Task: estimate the r2SCAN+rVV10 result for the band of the Si-O stretch of OH bonded to Hf and Si (mixed with the motion of the slab's own bonds; one mode per cell) at the reacting site after the step B-O-H* + Hf(NMe2)4 → B-O-Hf(NMe2)3* + HNMe2 (earlier: BCl3 binds at O-H and loses Cl as HCl, then H2O replaces the grafted group's Cl with OH, releasing HCl (twice)) on hydroxylated α-cristobalite SiO2(101) (single silanols, 4.9 OH/nm²) (cell covering 1.6 square nanometres) (remark: the product may have lower forms).
Answer: average length of the stretching bonds 1.653 Å, Cartesian interatomic force constant along the bond 21.5 eV/Å² and fraction of the band's vibrational character from the assigned motion 71 %

Task: estimate the PBEsol on HSE06 geometries result for W on Hf's site next to Y on Hf's site in monoclinic HfO2 in P21/c (charge -1, spin 1, about C1 symmetry, nucleus: Hf with 7 O at 2.04 to 2.24 Å, 3.4 Å from the atom with the most spin).
Answer: net spin within the atom's Voronoi cell 0.012 electrons

Q: What does harmonic transition-state theory on RPBE//rev-vdW-DF2 give for the decomposition of surface-bound MoCl5 to surface-bound MoCl4 and Cl on Mo(321) with 10.8 coadsorbed NH per nm² (1.11 nm² of surface per periodic cell) (remark: the saddle has no imaginary mode on a rigid slab; the layer rearranges into a higher form than its reference, and a lower one may exist; may be too fast, as any rise to the separated fragments isn't counted)?
A: The log10 of the reactive uptake coefficient at 300 °C, excluding site blocking by the layer is -0.1.

Task: estimate the HSE result for an H interstitial near the Al2SiO5/GaN(0001) interface (interface 1: Ga-face GaN(0001)/Al2SiO5, 3.9 Å into GaN, coordination: 1 N (q = +1), 3 Ga (q = -1)) (remark: one site in one model; its depth differs with its charge; this method missed its lab check).
Answer: Fermi level position above the GaN VBM where the stable charge state changes between +1 and -1 2.84 eV, distance below the GaN CBM of the Fermi level at which charge states +1 and -1 have equal formation energy 0.37 eV, ε(+1/-1) − E_VBM, a-Al2SiO5 3.63 eV and conduction band minimum of amorphous Al2SiO5 minus the (+1/-1) charge transition level 2.09 eV

Q: What does HSE give for Ta_Hf in ordered Hf0.5Zr0.5O2 in Pc (spin-polarized, total moment 0 μB at charge state +1 and 1 μB at charge state 0) (remark: such energies were too low in their lab check)?
A: The vertical emission energy for radiative electron capture at charge state +1 is 0.12 eV and the vertical photoionisation energy for electron release from charge state 0 is 1.89 eV.

Task: estimate the optB88-vdW//rev-vdW-DF2 result for the surface reaction Ir(CH2CHCH2)(CO)3(ads) + O(ads) → Ir(CH2CHCH)(CO)3(ads) + OH(ads) on Ir(111) bearing 7.4 preadsorbed O per nm² (1.61 nm² of surface per periodic cell) (remark: the same calculation in rev-vdW-DF2 missed its lab check on clean surfaces' barriers; a ligand is bound by another atom than usual; an adsorbed state may be short-lived; the barrier may be far too high, as the path may not begin at the reactant's lowest pose).
Answer: E_a relative to separately adsorbed reactants 1.63 eV

Task: estimate the r2SCAN+rVV10 result for the etch step (*Ge)2GeBr2 + H2O(g) → (*Ge)GeBr2(OH) + *GeH (H2O breaking the Ge-Ge back bond; once the site has reacted with 1 Br2) on Ge(100)-2×1 with the dangling bond of every dimer atom saturated by one Br (computational cell spanning 1.28 nm² in the surface plane) (remark: includes the strain of a crowded layer; one ligand starts as a bridge to another atom).
Answer: ZPE(adsorbed reactant state) − ZPE(separated reactants) 0.07 eV

Task: estimate the r2SCAN+rVV10//rev-vdW-DF2 result for the reaction CHCHCHCHCHCO* → CHCHCHCHCH* + CO* on Rh(100) (remark: the same calculation in rev-vdW-DF2 missed its lab check).
Answer: activation energy from the adsorbed reactant 0.82 eV

Q: What does r2SCAN ΔSCF on r2SCAN+rVV10 geometries give for a Ru atom (in O3Ru; bonded to 3 O, and to Ge of the surface) of reacted RuO4 (split into O2Ru (on Ge and Si), O (on Ge and Si) and O (on Si)) on Si0.5Ge0.5(100)-(2×1), with one Cl on each dimer atom (coverage 0.82 per nm²) (remark: its lab check passed, but had no case like this; one random arrangement of the alloy; its calibration, in a metal, may not carry over; other products may be lower; less sure, as electrons probably drifted into a level that the hole pulls down; less sure for a transition metal in a compound)?
A: The E_B(Ru 3d5/2) (adsorbate-free surface E_vac = 0, calibrated to one experimental line) is 287.33 eV.

Q: What does r2SCAN+rVV10//rev-vdW-DF2 give for the splitting of surface-bound CH4 into surface-bound CH3 and H on the Al/Co-terminated (110) face of CoAl already carrying 6.6 Al(CH3) adsorbates per square nanometer (0.91 nm² of surface per periodic cell) (remark: not checked against measurements; the layer rearranges into a higher form than its reference, and a lower one may exist; the slab's lower magnetic state isn't used)?
A: The ΔE_r (each adsorbed species calculated separately) is 0.48 eV.

Task: estimate the rev-vdW-DF2 result for RuO4(ad) → RuO3(ad) + O(ad) on RuSi(110) (CsCl prototype, Ru/Si-terminated) with Ru precoverage 16.5 nm⁻² (0.97 nm² of surface per periodic cell) (remark: the surface itself rearranges; the program warned about an electronic state).
Answer: breaking Ru-O bond distance at the TS 3.16 Å, magnitude of the TS imaginary frequency with the slab atoms held fixed 45 cm⁻¹, net adsorbate charge at the transition state from Bader analysis -1.91 e and E_ZPE(TS) − E_ZPE(IS) -0.01 eV

Q: What does HSE06 on r2SCAN geometries give for an O atom (bonded to 2 In and 2 Zn; 3.48 Å from the defect) at two interstitial H from a split H2 (charge 0; as one H on metal and a hydroxyl; the metals nearest to either H are Zn at 1.6 Å, Zn at 2.4 Å, Zn at 2.4 Å, Zn at 2.5 Å and In at 2.6 Å) in amorphous ternary oxide containing indium and zinc in a mole ratio of 1 to 2 (remark: such values missed their lab check; a learned potential made the glass)?
A: The ¹⁷O QCC (C_Q) is 2.91 MHz.